{"compound": "Cd5HgSbSe5", "space_group": "R3", "system": "close pair", "method": "HSE06", "computed gap between the highest occupied and lowest unoccupied levels [eV]": 0.000}
{"compound": "In5Ga3As3Sb5", "space_group": "Cm, No. 8", "method": "MS1", "computed gap between the highest occupied and lowest unoccupied levels [eV]": 0.000}